r²SCAN gives the (01-18) Ti5TaOs4 surface (R-3m, No. 166) a γ_surf of 2.92 J/m². r²SCAN predicts that the (130) CaNiIn2 surface (Cmcm, No. 63) (no spin) has a γ_surf of 0.86 J/m². r²SCAN predicts that the (100) MgAl2S4 surface (Fd-3m, No. 227) has a γ_surf of 0.52 J/m². r²SCAN predicts that the (30-1) Hf2ZrO surface (Cc, No. 9) has a γ_surf of 2.08 J/m². r²SCAN gives the (10-11) Ni4AlGe3 surface (R3, No. 146) (no spin) a γ_surf of 0.89 J/m². r2SCAN+rVV10 gives the (110) Ca2GaSbS5 surface (Pnma, No. 62) a γ_surf of 0.49 J/m². r2SCAN+rVV10 gives the (021) surface of KAgSe2 (Pmmm) a γ_surf of 0.32 J/m². r²SCAN gives the (110) surface of wurtzite-derived Mg2SbN3 (Cmc21) a γ_surf of 1.76 J/m². r2SCAN+rVV10 gives the (001) Bi3In2Se7I surface (Pnma, No. 62) a γ_surf of 0.24 J/m². r²SCAN gives the (001) V8Co surface (I4/mmm, No. 139) a γ_surf of 2.69 J/m². r²SCAN gives the (001) Mn11Pd21 surface (P4/mmm, No. 123) a γ_surf of 1.70 J/m². r2SCAN+rVV10 gives the (110) surface of Al2GeTe (I-42d) a γ_surf of 0.79 J/m². r²SCAN predicts that the (310) antiperovskite Li3OCl surface has a γ_surf of 0.67 J/m². r2SCAN+rVV10 predicts that the (10-11) Mn3N surface (P6322, No. 182) has a γ_surf of 1.95 J/m². r²SCAN predicts that the (110) surface of MgNi4As2 (P42/mnm) (no spin) has a γ_surf of 1.27 J/m². r²SCAN gives the (001) HfZr4C4 surface (I4/m, No. 87) a γ_surf of 1.73 J/m². r²SCAN predicts that the (11-22) TaCu2 surface (P6/mmm, No. 191) has a γ_surf of 2.39 J/m². r²SCAN predicts that the (011) BaCuScS3 surface (Cmcm, No. 63) has a γ_surf of 0.57 J/m². r²SCAN gives the (20-21) Sc3Ir2In3 surface (P-62m, No. 189) a γ_surf of 1.31 J/m². r²SCAN gives the (20-1) Be2Ge2As3P surface (C2, No. 5) a γ_surf of 1.02 J/m². r2SCAN+rVV10 predicts that the (101) La3SbN2 surface (P21/m, No. 11) has a γ_surf of 0.54 J/m². r²SCAN gives the (0001) Au3PSe4 surface (P-3m1, No. 164) a γ_surf of 0.02 J/m². r²SCAN predicts that the (111) antiperovskite Ti3TlC surface has a γ_surf of 2.22 J/m². r²SCAN gives the (101) surface of Co9Si4B2 (I-42m) a γ_surf of 2.41 J/m².